compound & space group & case & functional & remark & result \\
\hline
Au$_{2}$Ca$_{4}$Sr & P2$_{1}$/m, No. 11 & (001) surface, 8.1 Å film & DFT-PBEsol & - & electronic density of states near the Fermi level (within about 0.2 eV) 0.690 states/eV per atom \\
BaCu2Si & Pmmn & (100) surface, 8.3 Å film & DFT-PBEsol & doubtful & electronic density of states near the Fermi level (within about 0.2 eV) 0.502 states/eV per atom \\
B$_{2}$La$_{3}$N$_{4}$ & Immm, No. 71 & (100) surface, 5.4 Å film & HSEsol+SOC & doubtful: the cells may differ in a second way, such as a distortion that only some of them made, so their differences needn't come from the stated change & electronic density of states near the Fermi level (within about 0.2 eV) 0.262 states/eV per atom \\
VSn2 & P6422 & (11-20) surface, 11.3 Å film & DFT-HSE06 & - & electronic density of states near the Fermi level (within about 0.2 eV) 0.328 states/eV per atom; spin polarization near the Fermi level -52.76 %; largest local magnetic moment (spin contribution) 2.684 μ_B \\
SrRuGa & - & (101) film, about 8 Å thick (on the ordered crystal's own axes), with Ge for the outermost Ga & DFT-r2SCAN & - & electronic density of states near the Fermi level (within about 0.2 eV) 0.838 states/eV per atom \\
TiAl5 & C2/m & (100) surface, 11.7 Å film & vdW-DF-cx & - & electronic density of states near the Fermi level (within about 0.2 eV) 0.727 states/eV per atom \\
La2Y2Ge2O & I4/mmm & (100) surface, 6.8 Å film & HISS & - & electronic density of states near the Fermi level (within about 0.2 eV) 0.696 states/eV per atom \\
Nb$_{5}$VW$_{4}$ & P4/mmm, No. 123 & (101) surface, 12.5 Å film & rev-vdW-DF2 & - & electronic density of states near the Fermi level (within about 0.2 eV) 1.017 states/eV per atom \\
Ag$_{8}$MgSn$_{2}$ & C2/m, No. 12 & (110) surface, 7.9 Å film & DFT-r2SCAN & - & electronic density of states near the Fermi level (within about 0.2 eV) 0.404 states/eV per atom \\
CuNi$_{3}$Ti$_{2}$ & P$\bar{3}$m1, No. 164 & (11$\bar{2}$0) surface, 8.3 Å film & r2SCAN+rVV10 & - & electronic density of states near the Fermi level (within about 0.2 eV) 0.844 states/eV per atom \\
Cu$_{2}$ZnZr & Fm$\bar{3}$m, No. 225 & (110) surface, 8.7 Å film & r2SCAN+D3(BJ) & - & electronic density of states near the Fermi level (within about 0.2 eV) 0.388 states/eV per atom \\
Pt$_{3}$Zn$_{2}$ & P4/mmm, No. 123 & - & DFT-PBEsol & - & electronic density of states near the Fermi level (within about 0.2 eV) 0.470 states/eV per atom \\